Task: estimate the DFT-LDA result for K3InCl6 in Fm-3m (at 4.5 GPa).
Answer: average electron effective mass 0.43 m0